Q: What does r²SCAN give for Co5Ni2 (C2/m)?
A: The shortest distance between two atoms is 2.434 Å.

Q: What does r²SCAN give for monoclinic Sc$_3$AsSe$_2$ (C2/m)?
A: The shortest distance between two atoms is 2.667 Å.

Q: What does r²SCAN give for monoclinic W$_5$Ag$_2$ (C2/m)?
A: The shortest distance between two atoms is 2.663 Å.

Q: What does GGA-PBEsol give for BaAuBiSe3 (P21/m)?
A: The shortest distance between two atoms is 2.685 Å.

Q: What does r²SCAN give for monoclinic LaAuS$_2$ (C2/m)?
A: The shortest distance between two atoms is 2.290 Å.

Task: estimate the GGA-PBEsol result for SrSbS2I (P21/m).
Answer: shortest distance between two atoms 2.424 Å

Task: estimate the HSE result for monoclinic Hg$_2$ZnTe$_3$ (Cc).
Answer: shortest distance between two atoms 2.667 Å

Q: What does HSE give for LaBiO2Se (P21/m)?
A: The shortest distance between two atoms is 2.259 Å.

Q: What does r²SCAN give for monoclinic Mg$_2$PdAu$_8$ (C2/m)?
A: The shortest distance between two atoms is 2.801 Å.

Q: What does r²SCAN give for BaZnP (C2/m)?
A: The shortest distance between two atoms is 2.398 Å.

Q: What does r²SCAN give for monoclinic Nb$_2$NiAs (P2$_1$/m)?
A: The shortest distance between two atoms is 2.302 Å.

Task: estimate the r²SCAN result for monoclinic Pt$_4$CuSn (C2/m).
Answer: shortest distance between two atoms 2.687 Å

Q: What does r²SCAN give for monoclinic La$_2$Fe$_2$P$_2$N (C2/m)?
A: The shortest distance between two atoms is 1.832 Å.

Q: What does r²SCAN give for monoclinic Pd$_2$Au$_4$In$_3$ (C2/c)?
A: The shortest distance between two atoms is 2.762 Å.

Q: What does r²SCAN give for monoclinic CaAg$_2$ZnF$_8$ (C2/m)?
A: The shortest distance between two atoms is 1.963 Å.

Task: estimate the r²SCAN result for monoclinic Hf$_6$N$_5$ (C2/m).
Answer: shortest distance between two atoms 2.217 Å